- TlFe(CO3)2 (space group R-3): r2SCAN+U Tl 6s PDOS per atom integrated over occupied states 1.9, occupied Tl 6s band center relative to the valence band maximum -2.28 eV, Tl 6p PDOS per atom integrated over occupied states 0.5, occupied Tl 6p band center relative to the valence band maximum -3.52 eV, Fe 3d PDOS per atom integrated over occupied states 5.6, occupied Fe 3d band center relative to the valence band maximum -6.00 eV
- Rb2HgPdF6 (space group Fm-3m): DFT-r2SCAN F 2p PDOS per atom integrated over occupied states 5.7, occupied F 2p band center relative to the valence band maximum -4.14 eV
- Ba3Pt2Zn2As4 (space group P-3m1): r2SCAN+rVV10 As 4s PDOS per atom integrated over occupied states 1.8, normalized first moment of the occupied As 4s projected density of states about E_F -10.65 eV, As 4p PDOS per atom integrated over occupied states 4.5, normalized first moment of the occupied As 4p projected density of states about E_F -2.56 eV
- Y6CrGe2S14 (space group P1): DFT-r2SCAN S 3p PDOS per atom integrated over occupied states 4.7, occupied S 3p band center relative to the valence band maximum -4.05 eV
- YbFe4Al8 (space group I4/mmm): DFT-r2SCAN Yb 5d PDOS per atom integrated over occupied states 2.4, normalized first moment of the occupied Yb 5d projected density of states about E_F -3.20 eV, Yb 4f PDOS per atom integrated over occupied states 13.7, normalized first moment of the occupied Yb 4f projected density of states about E_F -0.41 eV, Fe 3d PDOS per atom integrated over occupied states 6.9, normalized first moment of the occupied Fe 3d projected density of states about E_F -2.32 eV
- Ba6IrAg3 (space group P21/c): DFT-r2SCAN Ba 5p PDOS per atom integrated over occupied states 6.0, normalized first moment of the occupied Ba 5p projected density of states about E_F -14.25 eV, Ir 5d PDOS per atom integrated over occupied states 8.9, normalized first moment of the occupied Ir 5d projected density of states about E_F -1.99 eV, Ag 4d PDOS per atom integrated over occupied states 9.9, normalized first moment of the occupied Ag 4d projected density of states about E_F -4.86 eV
- Y2AuGe (space group Amm2): DFT-r2SCAN Y 4d PDOS per atom integrated over occupied states 2.0, normalized first moment of the occupied Y 4d projected density of states about E_F -2.40 eV, Au 5d PDOS per atom integrated over occupied states 9.5, normalized first moment of the occupied Au 5d projected density of states about E_F -5.25 eV, Ge 4s PDOS per atom integrated over occupied states 1.4, normalized first moment of the occupied Ge 4s projected density of states about E_F -8.56 eV
- RhBrCl2 (space group C2/m): r2SCAN+rVV10 Rh 4d PDOS per atom integrated over occupied states 7.7, occupied Rh 4d band center relative to the valence band maximum -2.41 eV, Br 4p PDOS per atom integrated over occupied states 5.1, occupied Br 4p band center relative to the valence band maximum -2.83 eV, Cl 3p PDOS per atom integrated over occupied states 5.3, occupied Cl 3p band center relative to the valence band maximum -3.40 eV
- NaCaPuBr6 (space group P-31c): r2SCAN+U Pu 6d PDOS per atom integrated over occupied states 1.9, Pu 5f PDOS per atom integrated over occupied states 5.2, occupied Pu 5f band center relative to the valence band maximum -0.57 eV, Br 4p PDOS per atom integrated over occupied states 5.5, occupied Br 4p band center relative to the valence band maximum -2.01 eV
- Y3PtIn3Ge2 (space group P-62m): DFT-r2SCAN In 5p PDOS per atom integrated over occupied states 2.1, normalized first moment of the occupied In 5p projected density of states about E_F -3.85 eV, Ge 4s PDOS per atom integrated over occupied states 1.3, normalized first moment of the occupied Ge 4s projected density of states about E_F -9.16 eV, Ge 4p PDOS per atom integrated over occupied states 3.0, normalized first moment of the occupied Ge 4p projected density of states about E_F -3.17 eV
- Mn3Rh4Al (space group Pmmm): DFT-r2SCAN Mn 3d PDOS per atom integrated over occupied states 5.5, normalized first moment of the occupied Mn 3d projected density of states about E_F -2.64 eV, Rh 4d PDOS per atom integrated over occupied states 8.5, normalized first moment of the occupied Rh 4d projected density of states about E_F -2.65 eV, Al 3p PDOS per atom integrated over occupied states 2.2, normalized first moment of the occupied Al 3p projected density of states about E_F -3.81 eV
- Ca2InGaS5 (space group Cmc2_1): DFT-r2SCAN In 5s PDOS per atom integrated over occupied states 0.9, occupied In 5s band center relative to the valence band maximum -5.78 eV, In 5p PDOS per atom integrated over occupied states 1.6, Ga 4s PDOS per atom integrated over occupied states 0.9, occupied Ga 4s band center relative to the valence band maximum -7.44 eV, Ga 4p PDOS per atom integrated over occupied states 1.7
- Ti4GaSi (space group P4/mcc): DFT-r2SCAN Si 3p PDOS per atom integrated over occupied states 3.2, normalized first moment of the occupied Si 3p projected density of states about E_F -3.25 eV
- SrLaFeRuO6 (space group Pc): r2SCAN+U La 5d PDOS per atom integrated over occupied states 1.2, occupied La 5d band center relative to the valence band maximum -4.45 eV, La 4f PDOS per atom integrated over occupied states 0.2, occupied La 4f band center relative to the valence band maximum -3.43 eV, Fe 3d PDOS per atom integrated over occupied states 5.7, occupied Fe 3d band center relative to the valence band maximum -6.83 eV
- C14H18O10S2 (space group P-1): r2SCAN+rVV10 S 3p PDOS per atom integrated over occupied states 2.7, occupied S 3p band center relative to the valence band maximum -3.96 eV
- Sc4CuAg3 (space group P4/mmm): DFT-r2SCAN Sc 3d PDOS per atom integrated over occupied states 1.9, normalized first moment of the occupied Sc 3d projected density of states about E_F -1.76 eV, Cu 3d PDOS per atom integrated over occupied states 9.7, normalized first moment of the occupied Cu 3d projected density of states about E_F -3.27 eV, Ag 4d PDOS per atom integrated over occupied states 9.7, normalized first moment of the occupied Ag 4d projected density of states about E_F -5.39 eV
- Ti2FeIrSb2 (space group R3m): DFT-r2SCAN Ti 3d PDOS per atom integrated over occupied states 2.9, normalized first moment of the occupied Ti 3d projected density of states about E_F -1.73 eV, Fe 3d PDOS per atom integrated over occupied states 6.9, normalized first moment of the occupied Fe 3d projected density of states about E_F -2.06 eV, Ir 5d PDOS per atom integrated over occupied states 8.2, normalized first moment of the occupied Ir 5d projected density of states about E_F -3.13 eV
- MgIn3Ga4 (space group C2/m): DFT-r2SCAN In 5s PDOS per atom integrated over occupied states 1.2, normalized first moment of the occupied In 5s projected density of states about E_F -4.91 eV, In 5p PDOS per atom integrated over occupied states 1.8, normalized first moment of the occupied In 5p projected density of states about E_F -3.33 eV, Ga 4s PDOS per atom integrated over occupied states 1.3, normalized first moment of the occupied Ga 4s projected density of states about E_F -5.61 eV
- Cs2Hg3Sn2S8 (space group P-1): r2SCAN+rVV10 Cs 5p PDOS per atom integrated over occupied states 6.0, occupied Cs 5p band center relative to the valence band maximum -7.33 eV, Hg 5d PDOS per atom integrated over occupied states 9.9, occupied Hg 5d band center relative to the valence band maximum -6.19 eV, Sn 5s PDOS per atom integrated over occupied states 1.2, occupied Sn 5s band center relative to the valence band maximum -8.05 eV
- Rb2UPuSe4 (space group P2/m): r2SCAN+rVV10 Pu 5f PDOS per atom integrated over occupied states 5.4, normalized first moment of the occupied Pu 5f projected density of states about E_F -1.18 eV, Se 4p PDOS per atom integrated over occupied states 4.7, normalized first moment of the occupied Se 4p projected density of states about E_F -3.38 eV
- C11H13NO (space group P21): r2SCAN+rVV10 N 2p PDOS per atom integrated over occupied states 3.5, occupied N 2p band center relative to the valence band maximum -6.12 eV
- YPdCuSi2 (space group I-4m2): DFT-r2SCAN Si 3p PDOS per atom integrated over occupied states 3.1, normalized first moment of the occupied Si 3p projected density of states about E_F -3.60 eV
- LiLa2ThS5 (space group Cmc21): DFT-r2SCAN S 3p PDOS per atom integrated over occupied states 4.6, normalized first moment of the occupied S 3p projected density of states about E_F -4.26 eV
- C3H7NO7Zn (space group P2_12_12_1): r2SCAN+rVV10 C 2p PDOS per atom integrated over occupied states 1.9, occupied C 2p band center relative to the valence band maximum -6.18 eV, O 2p PDOS per atom integrated over occupied states 4.7, occupied O 2p band center relative to the valence band maximum -3.51 eV
- Sr2ZnIn2 (space group Amm2): DFT-r2SCAN Zn 3d PDOS per atom integrated over occupied states 10, normalized first moment of the occupied Zn 3d projected density of states about E_F -7.53 eV, In 5s PDOS per atom integrated over occupied states 1.5, normalized first moment of the occupied In 5s projected density of states about E_F -5.38 eV, In 5p PDOS per atom integrated over occupied states 2.9, normalized first moment of the occupied In 5p projected density of states about E_F -1.66 eV
- goosecreekite (CaAl2Si6O16·5H2O): DFT-r2SCAN Al 3p PDOS per atom integrated over occupied states 0.7, occupied Al 3p band center relative to the valence band maximum -3.23 eV, H 1s PDOS per atom integrated over occupied states 0.3, occupied H 1s band center relative to the valence band maximum -6.05 eV, Si 3p PDOS per atom integrated over occupied states 0.9, occupied Si 3p band center relative to the valence band maximum -4.32 eV
- K3Mg2F7 (space group I4/mmm): DFT-r2SCAN K 3p PDOS per atom integrated over occupied states 6.0, occupied K 3p band center relative to the valence band maximum -9.42 eV, F 2p PDOS per atom integrated over occupied states 5.8, occupied F 2p band center relative to the valence band maximum -1.06 eV
- BaAg9In2 (space group R-3m): DFT-r2SCAN In 5p PDOS per atom integrated over occupied states 2.3, normalized first moment of the occupied In 5p projected density of states about E_F -2.73 eV
- Pd21Sn2P6 (space group Fm-3m): DFT-r2SCAN P 3p PDOS per atom integrated over occupied states 3.5, normalized first moment of the occupied P 3p projected density of states about E_F -5.62 eV
- Sc3Ag4Al4 (space group Immm): DFT-r2SCAN Sc 3d PDOS per atom integrated over occupied states 1.9, normalized first moment of the occupied Sc 3d projected density of states about E_F -1.70 eV, Ag 4d PDOS per atom integrated over occupied states 9.7, normalized first moment of the occupied Ag 4d projected density of states about E_F -5.48 eV, Al 3p PDOS per atom integrated over occupied states 2.6, normalized first moment of the occupied Al 3p projected density of states about E_F -2.73 eV
- RbCO2N4 (space group C2/c): DFT-r2SCAN Rb 4p PDOS per atom integrated over occupied states 6.0, occupied Rb 4p band center relative to the valence band maximum -9.34 eV, C 2p PDOS per atom integrated over occupied states 2.0, occupied C 2p band center relative to the valence band maximum -7.06 eV, O 2p PDOS per atom integrated over occupied states 4.5, occupied O 2p band center relative to the valence band maximum -3.56 eV
- La2Pd3GaAs4 (space group P-4m2): DFT-r2SCAN Ga 4s PDOS per atom integrated over occupied states 1.2, normalized first moment of the occupied Ga 4s projected density of states about E_F -6.34 eV, Ga 4p PDOS per atom integrated over occupied states 1.8, As 4s PDOS per atom integrated over occupied states 1.6, normalized first moment of the occupied As 4s projected density of states about E_F -11.56 eV, As 4p PDOS per atom integrated over occupied states 3.5